- (111) face of silicon with I at a coverage of 0.9 nm⁻² substituting for H in an original termination of one H per outermost atom, recoil ejection of SiI from the surface, kick along the outward normal to the group SiI as a whole, which has 3 Si-Si bonds to the surface and whose Si lies 2.49 Å below the highest atom, 1.15 nm² cell at 0 K, one trajectory after a recoil of 30.81 eV: r2SCAN molecular dynamics Δz of SiI at 8.57 fs 0.530 Å, Δz of SiI at 17.36 fs 1.06 Å, Δz of SiI at 26.26 fs 1.57 Å, Δz of SiI at 35.29 fs 2.07 Å, Δz of SiI at 44.46 fs 2.56 Å, Δz of SiI at 53.79 fs 3.06 Å